DFT results

MS0 gives Ca₂MgAsSb (100) (Cmc2₁, #36) (4.4 Å film) a computed minimum direct band gap of 0.811 eV. HSE12s gives BeHgS₂ (Pna2₁, #33) a computed minimum direct band gap of 2.685 eV. DFT (PBEsol) gives the (110) surface of ThRhSb (F-43m) (4.7 Å film) a computed minimum direct band gap of 0.630 eV. r²SCAN+rVV10 gives the (100) surface of K2LiScCl6 (I4/m) (13.8 Å film) a computed minimum direct band gap of 3.555 eV. HISS+SOC predicts that a two-dimensional structure of Sb₂OSSe (C2/m, #12) (2 layers) has a computed minimum direct band gap of 2.438 eV. hybrid DFT (HSE06) predicts that the (110) surface of InCu3O2 (Cmce) (11.4 Å film) has a computed minimum direct band gap of 1.119 eV. hybrid DFT (HSE06) predicts that ordered Cd₀.₈Hg₀.₂Se (I-4m2, #119) has a computed minimum direct band gap of 1.081 eV. r²SCAN+D4 gives ordered Mg₀.₄Cd₀.₂Zn₀.₄Se (100) (I-4m2, #119) (4.1 Å film) a computed minimum direct band gap of 2.719 eV. DFT-LDA predicts that FePSe (P2₁/c, #14) has a computed minimum direct band gap of 0.540 eV. hybrid DFT (HSE06) gives CuGeAsS (R3m, #160) (remark: doubtful) a computed minimum direct band gap of 0.381 eV. In experiments on In0.5Ga0.5P (alloy, F-43m), the band gap is 1.9 eV (298 K, direct, random alloy (disordered Ga/In)). hybrid DFT (HSE06) predicts that ordered In₀.₅Ga₀.₅P (Cm, #8) has a computed minimum direct band gap of 1.833 eV. rVV10 gives a sheet of Sb6S4Se2Te3 (Cm) (1 layer) a computed minimum direct band gap of 0.832 eV. rSCAN predicts that the (11-20) surface of Ca2NBr (R-3m) (5.5 Å film) has a computed minimum direct band gap of 0.893 eV. HISS predicts that CaLaAsSe (R3m, #160) has a computed minimum direct band gap of 2.079 eV. TASK gives SrCeN₂ (11-20) (R-3m, #166) (10.8 Å film) (remark: doubtful) a computed minimum direct band gap of 1.531 eV. HSEsol gives a thin (100)-oriented layer of ordered Hg₀.₅Zn₀.₅Se (about 11 Å thick ({10-10} on the underlying hexagonal axes)) a computed minimum direct band gap of 1.661 eV. DFT (r2SCAN) predicts that KAsF₆ (11-20) (R-3m, #166) (11.2 Å film) has a computed minimum direct band gap of 6.493 eV. HISS gives ordered Cd₀.₅Hg₀.₅S₀.₅Se₀.₅ (Pmn2₁, #31) a computed minimum direct band gap of 1.288 eV and a reciprocal of the direction-averaged inverse hole effective mass of 0.292 m0. DFT-LDA gives YInSnBr₆ (11-20) (P312, #149) (7.4 Å film) a computed minimum direct band gap of 2.924 eV. vdW-DF3-opt2 gives NaAlP₂Se₆ (C2, #5) a computed minimum direct band gap of 2.098 eV. DFT (r2SCAN) predicts that ScSeS (100) (P2₁, #4) (14.7 Å film) (remark: doubtful: the cells may differ in a second way, such as a distortion that only some of them made, so their differences needn't come from the stated change) has a computed minimum direct band gap of 0.896 eV. DFT (PBEsol) gives Tl₄ZrTe₄ (110) (C2/m, #12) (12.1 Å film) a computed minimum direct band gap of 0.716 eV. HSE06+D3(BJ) gives SbSeCl (P2₁/m, #11) a computed minimum direct band gap of 1.659 eV and a reciprocal of the direction-averaged inverse hole effective mass of 0.827 m0. DFT (r2SCAN) gives ordered GeS₀.₅Te₀.₅ (110) (P2₁/m, #11) (6.6 Å film) a computed minimum direct band gap of 1.364 eV.